First-principles data

In-Ga-Zn oxide (amorphous, 3:2:1 metal atomic ratio), O atom (neighbours Ga at 1.85 Å (which has 4 O), Ga at 1.88 Å (4 O), In at 2.20 Å (5 O)), undefected host, quenched structure no. 6, broadening width 1 eV, energies corrected to reproduce the experimental peak in ZnO | LAK with a full core hole on r2SCAN geometries (remark: not checked against measurements; a learned potential made the glass) | O K-edge σ_abs at peak 1 of 2 1.11 Mb | oxygen K-edge photoabsorption cross section at peak 2 of 2 0.41 Mb
In-Ga-Zn oxide (amorphous, 10:1:1 metal atomic ratio), O atom (neighbours In at 2.01 Å (which has 6 O), In at 2.10 Å (6 O), In at 2.11 Å (6 O)), undefected host, quenched structure no. 7, broadening width 1 eV, energies corrected to reproduce the experimental peak in ZnO | r2SCAN with half a core hole (remark: not checked against measurements; a learned potential made the glass) | O K-edge σ_abs at peak 1 of 5 0.89 Mb | oxygen K-edge photoabsorption cross section at peak 2 of 5 0.87 Mb | O K-edge absorption cross section at the 3rd of 5 peaks 0.78 Mb | σ_abs at the 4th of 5 O K-edge maxima 0.54 Mb | σ_abs at the 5th of 5 O K-edge maxima 0.56 Mb
In-Ga-Zn oxide (amorphous, 2:1:2 metal atomic ratio), O atom (of a hydroxyl; neighbours Ga at 1.86 Å (which has 4 O), Zn at 2.00 Å (4 O); H at 0.975 Å; 0.97 Å from the defect) at interstitial H (charge +1; as a hydroxyl; nearest metals Ga at 2.4 Å, Zn at 2.4 Å, Ga at 2.9 Å, Zn at 3.0 Å and In at 3.3 Å), spectral broadening 1 eV, measured ZnO peak used as the energy calibration standard | r2SCAN with half a core hole (remark: not checked against measurements; a learned potential made the glass) | O K-edge σ_abs at peak 1 of 4 1.32 Mb | oxygen K-edge photoabsorption cross section at peak 2 of 4 1.33 Mb | O K-edge absorption cross section at the 3rd of 4 peaks 0.81 Mb | σ_abs at the 4th of 4 O K-edge maxima 0.59 Mb
a-InGaZnO₄ (low density, 5.53 g/cc), O atom (neighbours Zn at 1.98 Å (which has 5 O), Zn at 1.99 Å (4 O), Zn at 2.04 Å (4 O), In at 2.05 Å (5 O)), undefected host, quenched structure no. 8, broadening width 1 eV, energies corrected to reproduce the experimental peak in ZnO | r2SCAN with a full core hole (remark: not checked against measurements; a learned potential made the glass) | O K-edge σ_abs at peak 1 of 4 0.94 Mb | oxygen K-edge photoabsorption cross section at peak 2 of 4 0.89 Mb | O K-edge absorption cross section at the 3rd of 4 peaks 1.07 Mb | σ_abs at the 4th of 4 O K-edge maxima 0.36 Mb
amorphous Ga-Zn oxide (Ga:Zn = 1:1), O atom (neighbours Ga at 1.83 Å (which has 4 O), Ga at 1.92 Å (5 O), Zn at 1.93 Å (5 O)), defect-free, quenched sample 1, 1 eV broadening, energy scale calibrated to ZnO's measured peak | r2SCAN with a full core hole (remark: not checked against measurements; a learned potential made the glass) | O K-edge σ_abs at peak 1 of 3 1.14 Mb | oxygen K-edge photoabsorption cross section at peak 2 of 3 0.66 Mb | O K-edge absorption cross section at the 3rd of 3 peaks 0.47 Mb
In-Ga-Zn oxide (amorphous, 1:3:6 metal atomic ratio), O atom (neighbours Zn at 1.95 Å (which has 4 O), In at 2.11 Å (6 O), In at 2.13 Å (5 O)), undefected host, quenched structure no. 7, broadening width 1 eV, energies corrected to reproduce the experimental peak in ZnO | r2SCAN with half a core hole (remark: not checked against measurements; a learned potential made the glass) | O K-edge σ_abs at peak 1 of 3 0.75 Mb | oxygen K-edge photoabsorption cross section at peak 2 of 3 1.08 Mb | O K-edge absorption cross section at the 3rd of 3 peaks 0.48 Mb
In-Ga-O in the amorphous phase (In:Ga at. ratio 1:2), O atom (neighbours Ga at 1.94 Å (which has 5 O), Ga at 2.03 Å (6 O), In at 2.16 Å (5 O), In at 2.36 Å (6 O)), undefected host, quenched structure no. 7, broadening width 1 eV, energies corrected to reproduce the experimental peak in ZnO | r2SCAN with a full core hole (remark: not checked against measurements; a learned potential made the glass) | O K-edge σ_abs at peak 1 of 3 1.11 Mb | oxygen K-edge photoabsorption cross section at peak 2 of 3 0.74 Mb | O K-edge absorption cross section at the 3rd of 3 peaks 0.30 Mb
In-Ga-Zn oxide (amorphous, 2:3:1 metal atomic ratio), O atom (neighbours Ga at 1.86 Å (which has 4 O), Zn at 2.15 Å (5 O), In at 2.19 Å (5 O), In at 2.23 Å (6 O); 3.33 Å from the defect) at an O vacancy (charge 0; the missing O was bonded to 2 In and 2 Ga; nearest metals Ga at 1.7 Å, In at 1.9 Å, Ga at 2.6 Å, In at 2.7 Å and Ga at 3.6 Å), spectral broadening 1 eV, measured ZnO peak used as the energy calibration standard | LAK with a full core hole on r2SCAN geometries (remark: not checked against measurements; a learned potential made the glass) | O K-edge σ_abs at peak 1 of 4 0.94 Mb | oxygen K-edge photoabsorption cross section at peak 2 of 4 0.93 Mb | O K-edge absorption cross section at the 3rd of 4 peaks 0.60 Mb | σ_abs at the 4th of 4 O K-edge maxima 0.40 Mb
In-Ga-Zn oxide (amorphous, 1:4:1 metal atomic ratio), O atom (neighbours Ga at 1.84 Å (which has 4 O), Ga at 1.85 Å (4 O), Ga at 1.87 Å (4 O)), undefected host, quenched structure no. 3, broadening width 1 eV, energies corrected to reproduce the experimental peak in ZnO | LAK with a full core hole on r2SCAN geometries (remark: not checked against measurements; a learned potential made the glass) | O K-edge σ_abs at peak 1 of 2 1.28 Mb | oxygen K-edge photoabsorption cross section at peak 2 of 2 1.03 Mb
amorphous In-Zn oxide (In:Zn = 5:1), O atom (of a hydroxyl; neighbours Zn at 2.06 Å (which has 4 O), In at 2.23 Å (6 O), In at 2.28 Å (5 O); H at 0.982 Å; 0.98 Å from the defect) at interstitial H (charge +1; as a hydroxyl; nearest metals In at 2.4 Å, Zn at 2.5 Å, In at 2.6 Å, Zn at 2.9 Å and In at 3.2 Å), 1 eV broadening, energy scale calibrated to ZnO's measured peak | r2SCAN with a full core hole (remark: not checked against measurements; a learned potential made the glass) | O K-edge σ_abs at peak 1 of 2 1.20 Mb | oxygen K-edge photoabsorption cross section at peak 2 of 2 0.46 Mb
amorphous In-Ga-Zn oxide (In:Ga:Zn = 2:1:1), O atom (neighbours Ga at 1.86 Å (which has 4 O), In at 2.25 Å (4 O), Zn at 2.25 Å (4 O), In at 2.29 Å (6 O); 2.45 Å from the defect) at an O vacancy (charge 0; the missing O was bonded to 1 In, 1 Ga and 1 Zn; nearest metals Ga at 1.5 Å, In at 1.7 Å, Zn at 2.0 Å, Ga at 3.1 Å and Zn at 3.5 Å), 1 eV broadening, energy scale calibrated to ZnO's measured peak | r2SCAN with half a core hole (remark: not checked against measurements; a learned potential made the glass) | O K-edge σ_abs at peak 1 of 3 1.13 Mb | oxygen K-edge photoabsorption cross section at peak 2 of 3 1.19 Mb | O K-edge absorption cross section at the 3rd of 3 peaks 0.68 Mb
In-Ga-O in the amorphous phase (In:Ga at. ratio 2:1), O atom (neighbours In at 2.04 Å (which has 4 O), In at 2.14 Å (6 O), In at 2.22 Å (6 O)), quench 6, defect-free, rearranged to lower energy, 1 eV broadening, energies calibrated to expt. ZnO peak | r2SCAN with a full core hole (remark: not checked against measurements; a learned potential made the glass) | O K-edge σ_abs at peak 1 of 3 1.03 Mb | oxygen K-edge photoabsorption cross section at peak 2 of 3 0.73 Mb | O K-edge absorption cross section at the 3rd of 3 peaks 0.43 Mb
Ga-Zn-O in the amorphous phase (Ga:Zn at. ratio 1:2), O atom (neighbours Ga at 1.82 Å (which has 4 O), Zn at 1.91 Å (4 O), Zn at 1.97 Å (4 O)), undefected host, quenched structure no. 6, broadening width 1 eV, energies corrected to reproduce the experimental peak in ZnO | r2SCAN with a full core hole (remark: not checked against measurements; a learned potential made the glass) | O K-edge σ_abs at peak 1 of 2 1.13 Mb | oxygen K-edge photoabsorption cross section at peak 2 of 2 0.46 Mb
In-Zn-O in the amorphous phase (In:Zn at. ratio 1:1), O atom (neighbours In at 2.09 Å (which has 5 O), Zn at 2.11 Å (5 O), In at 2.12 Å (5 O), In at 2.19 Å (6 O)), undefected host, quenched structure no. 6, broadening width 1 eV, energies corrected to reproduce the experimental peak in ZnO | LAK with a full core hole on r2SCAN geometries (remark: not checked against measurements; a learned potential made the glass) | O K-edge σ_abs at peak 1 of 3 1.08 Mb | oxygen K-edge photoabsorption cross section at peak 2 of 3 0.74 Mb | O K-edge absorption cross section at the 3rd of 3 peaks 0.62 Mb
In-Ga-Zn oxide (amorphous, 3:1:1 metal atomic ratio), O atom (neighbours Zn at 2.06 Å (which has 4 O), In at 2.14 Å (6 O), In at 2.20 Å (5 O), In at 2.22 Å (5 O); 2.68 Å from the defect) at an O vacancy (charge +2; the missing O was bonded to 2 In and 2 Zn; nearest metals Zn at 2.2 Å, In at 2.5 Å, Zn at 2.6 Å, In at 2.7 Å and Zn at 3.6 Å), spectral broadening 1 eV, measured ZnO peak used as the energy calibration standard | LAK with a full core hole on r2SCAN geometries (remark: not checked against measurements; a learned potential made the glass) | O K-edge σ_abs at peak 1 of 3 1.13 Mb | oxygen K-edge photoabsorption cross section at peak 2 of 3 0.66 Mb | O K-edge absorption cross section at the 3rd of 3 peaks 0.73 Mb
amorphous form of Ga₂O₃, O atom (neighbours Ga at 1.88 Å (which has 4 O), Ga at 1.90 Å (4 O), Ga at 1.94 Å (4 O); 2.56 Å from the defect) at an O vacancy (charge 0; the missing O was bonded to 3 Ga; nearest metals Ga at 1.4 Å, Ga at 1.8 Å, Ga at 2.2 Å, Ga at 2.8 Å and Ga at 3.0 Å), spectral broadening 1 eV, measured ZnO peak used as the energy calibration standard | LAK with a full core hole on r2SCAN geometries (remark: not checked against measurements; a learned potential made the glass) | O K-edge σ_abs at peak 1 of 4 1.32 Mb | oxygen K-edge photoabsorption cross section at peak 2 of 4 0.74 Mb | O K-edge absorption cross section at the 3rd of 4 peaks 0.75 Mb | σ_abs at the 4th of 4 O K-edge maxima 0.50 Mb
In-Zn-O in the amorphous phase (In:Zn at. ratio 2:1), O atom (neighbours Zn at 2.07 Å (which has 4 O), In at 2.12 Å (5 O), In at 2.14 Å (6 O), In at 2.15 Å (5 O)), undefected host, quenched structure no. 4, broadening width 1 eV, energies corrected to reproduce the experimental peak in ZnO | r2SCAN with half a core hole (remark: not checked against measurements; a learned potential made the glass) | O K-edge σ_abs at peak 1 of 3 0.97 Mb | oxygen K-edge photoabsorption cross section at peak 2 of 3 0.97 Mb | O K-edge absorption cross section at the 3rd of 3 peaks 0.91 Mb
In-Ga-Zn oxide (amorphous, 3:1:2 metal atomic ratio), O atom (of a hydroxyl; neighbours In at 2.14 Å (which has 6 O), In at 2.31 Å (6 O), In at 2.46 Å (6 O); H at 0.977 Å; 0.98 Å from the defect) at interstitial H (charge +1; as a hydroxyl; nearest metals In at 2.6 Å, In at 2.7 Å, In at 2.8 Å, Ga at 2.8 Å and In at 2.9 Å), spectral broadening 1 eV, measured ZnO peak used as the energy calibration standard | LAK with a full core hole on r2SCAN geometries (remark: not checked against measurements; a learned potential made the glass) | O K-edge σ_abs at peak 1 of 2 1.57 Mb | oxygen K-edge photoabsorption cross section at peak 2 of 2 0.88 Mb
amorphous In-Ga-Zn oxide (In:Ga:Zn = 2:1:3), O atom (of a hydroxyl; neighbours Zn at 1.98 Å (which has 4 O), In at 2.17 Å (6 O), Zn at 2.19 Å (5 O); H at 1.013 Å; 1.01 Å from the defect) at interstitial H (charge +1; as a hydroxyl; nearest metals Zn at 2.4 Å, Zn at 2.5 Å, In at 2.5 Å, Ga at 2.7 Å and In at 2.7 Å), 1 eV broadening, energy scale calibrated to ZnO's measured peak | r2SCAN with half a core hole (remark: not checked against measurements; a learned potential made the glass; includes a lasting rearrangement of the glass) | O K-edge σ_abs at peak 1 of 3 0.84 Mb | oxygen K-edge photoabsorption cross section at peak 2 of 3 0.87 Mb | O K-edge absorption cross section at the 3rd of 3 peaks 1.34 Mb
In-Ga-O in the amorphous phase (In:Ga at. ratio 1:1), O atom (neighbours In at 2.01 Å (which has 6 O), Ga at 2.02 Å (5 O), In at 2.26 Å (7 O), In at 2.29 Å (6 O)), undefected host, quenched structure no. 8, broadening width 1 eV, energies corrected to reproduce the experimental peak in ZnO | LAK with a full core hole on r2SCAN geometries (remark: not checked against measurements; a learned potential made the glass) | O K-edge σ_abs at peak 1 of 4 0.90 Mb | oxygen K-edge photoabsorption cross section at peak 2 of 4 0.66 Mb | O K-edge absorption cross section at the 3rd of 4 peaks 0.68 Mb | σ_abs at the 4th of 4 O K-edge maxima 0.70 Mb
In-Ga-O in the amorphous phase (In:Ga at. ratio 3:1), O atom (neighbours Ga at 1.85 Å (which has 4 O), In at 2.16 Å (5 O), In at 2.24 Å (3 O); 3.08 Å from the defect) at an O vacancy (charge 0; the missing O was bonded to 3 In; nearest metals In at 1.6 Å, In at 2.2 Å, In at 2.6 Å, In at 2.8 Å and Ga at 3.0 Å), spectral broadening 1 eV, measured ZnO peak used as the energy calibration standard | r2SCAN with a full core hole (remark: not checked against measurements; a learned potential made the glass) | O K-edge σ_abs at peak 1 of 3 0.99 Mb | oxygen K-edge photoabsorption cross section at peak 2 of 3 0.86 Mb | O K-edge absorption cross section at the 3rd of 3 peaks 0.38 Mb
In-Ga-Zn oxide (amorphous, 4:2:3 metal atomic ratio), O atom (of a hydroxyl; neighbours In at 2.17 Å (which has 5 O), In at 2.32 Å (6 O), In at 2.34 Å (6 O); H at 0.974 Å; 0.97 Å from the defect) at interstitial H (charge +1; as a hydroxyl; nearest metals Zn at 2.4 Å, In at 2.4 Å, In at 2.7 Å, In at 2.8 Å and In at 3.0 Å), spectral broadening 1 eV, measured ZnO peak used as the energy calibration standard | LAK with a full core hole on r2SCAN geometries (remark: not checked against measurements; a learned potential made the glass) | O K-edge σ_abs at peak 1 of 4 0.98 Mb | oxygen K-edge photoabsorption cross section at peak 2 of 4 1.24 Mb | O K-edge absorption cross section at the 3rd of 4 peaks 0.66 Mb | σ_abs at the 4th of 4 O K-edge maxima 0.37 Mb
In-Zn-O in the amorphous phase (In:Zn at. ratio 1:3), O atom (neighbours Zn at 1.89 Å (which has 4 O), Zn at 1.93 Å (4 O), Zn at 2.09 Å (4 O), In at 2.11 Å (5 O)), undefected host, quenched structure no. 6, broadening width 1 eV, energies corrected to reproduce the experimental peak in ZnO | r2SCAN with half a core hole (remark: not checked against measurements; a learned potential made the glass) | O K-edge σ_abs at peak 1 of 4 0.91 Mb | oxygen K-edge photoabsorption cross section at peak 2 of 4 1.02 Mb | O K-edge absorption cross section at the 3rd of 4 peaks 0.68 Mb | σ_abs at the 4th of 4 O K-edge maxima 0.50 Mb
Ga-Zn-O in the amorphous phase (Ga:Zn at. ratio 2:1), O atom (of a hydroxyl; neighbours Ga at 1.89 Å (which has 4 O), Zn at 2.15 Å (4 O), Zn at 2.15 Å (5 O); H at 0.977 Å; 0.98 Å from the defect) at interstitial H (charge +1; as a hydroxyl; nearest metals Ga at 2.3 Å, Zn at 2.6 Å, Zn at 2.6 Å, Ga at 3.1 Å and Zn at 3.1 Å), spectral broadening 1 eV, measured ZnO peak used as the energy calibration standard | LAK with a full core hole on r2SCAN geometries (remark: not checked against measurements; a learned potential made the glass) | O K-edge σ_abs at peak 1 of 2 1.56 Mb | oxygen K-edge photoabsorption cross section at peak 2 of 2 0.37 Mb